First-principles data

Calculations on Bi2 S2 Te1 (C2/m, No. 12) (+1.5% uniaxial strain along [100]) with rVV10 (remark: doubtful: it relaxed to a cell whose proportions differ from the given one's by over 8%) yield a strain energy per atom of 1.072 meV/atom and a uniaxial stress (+ tensile, − compressive) of 0.778 GPa.
With r²SCAN+rVV10, we obtain for gallium tin selenide (GaSnSe3) (P-31m, No. 162) (+0.75% biaxial strain in the (0001) plane) a strain energy per atom of 1.196 meV/atom and an average in-plane stress (tensile positive) of 0.998 GPa.
With PBEsol, we obtain for TiSiO4 (I-4) (-1.5% biaxial strain in the (001) plane) (remark: doubtful: the cell's symmetry or starting geometry may have kept it from a lower structure) a strain energy per atom of 2.530 meV/atom and an average in-plane stress (tensile positive) of -1.203 GPa.
With r2SCAN, we obtain for TiAgB (Cmcm) (-1.2% biaxial strain in the (100) plane) (remark: doubtful) a strain energy per atom of 2.823 meV/atom.
With PET-OMAD-S (machine-learned potential), we obtain for Al3 As2 Ga1 P2 (Amm2, No. 38) (-1.6% uniaxial strain along [100]) a strain energy per atom of 1.888 meV/atom and a uniaxial stress (+ tensile, − compressive) of -1.764 GPa.
Calculations on MgAl2O4 spinel (-3% uniaxial strain along [111]) with PET-OMat-S (machine-learned potential) yield a strain energy per atom of 9.316 meV/atom and a uniaxial stress (+ tensile, − compressive) of -10.26 GPa.
Calculations on B2 P1 Sb1 (R3m, No. 160) (+2% uniaxial strain along [11-20], other dimensions held) with r2SCAN yield a strain energy per atom of 5.056 meV/atom and a uniaxial stress (+ tensile, − compressive) of 5.333 GPa.
With PBEsol, we obtain for SrThBr6 (R-3) (+1% biaxial strain in the (0001) plane) a strain energy per atom of 0.316 meV/atom and an average in-plane stress (tensile positive) of 0.132 GPa.
Calculations on aluminum indium nitride (AlInN2) (P-4m2, No. 115) (+3% uniaxial strain along [100]) with PBEsol yield a strain energy per atom of 7.253 meV/atom and a uniaxial stress (+ tensile, − compressive) of 6.042 GPa.
With SevenNet-l3i5 (machine-learned potential), we obtain for PdPtH6 (R-3) (+1.6% biaxial strain in the (10-10) plane) a strain energy per atom of 0.630 meV/atom and an average in-plane stress (tensile positive) of 0.780 GPa.
Calculations on Bi2O2Se (I4/mmm) (-3% biaxial strain in the (110) plane) with PBEsol+D3 yield a strain energy per atom of 19.76 meV/atom and an average in-plane stress (tensile positive) of -6.147 GPa.
Calculations on GaAl3N4 (Cm) (-1.5% biaxial strain in the (001) plane) with PET-OMAD-S (machine-learned potential) yield a strain energy per atom of 5.607 meV/atom and an average in-plane stress (tensile positive) of -5.736 GPa.
Calculations on C5 Si4 Ti1 (I-4, No. 82) (+3.6% biaxial strain in the (001) plane) with revTPSS yield a strain energy per atom of 24.92 meV/atom and an average in-plane stress (tensile positive) of 9.982 GPa.
With HISS, we obtain for CoB (Pnma) (+0.8% biaxial strain in the (001) plane) a strain energy per atom of 1.746 meV/atom and an average in-plane stress (tensile positive) of 4.619 GPa.
With PET-OMAD-S (machine-learned potential), we obtain for Hg4 Pb2 S3 Se3 (P1, No. 1) (+3% biaxial strain in the (001) plane) a strain energy per atom of 1.617 meV/atom and an average in-plane stress (tensile positive) of 0.264 GPa.
Calculations on YScIn2N4 (R3m) (-1% uniaxial strain along [0001]) with r2SCAN yield a strain energy per atom of 1.397 meV/atom and a uniaxial stress (+ tensile, − compressive) of -3.208 GPa.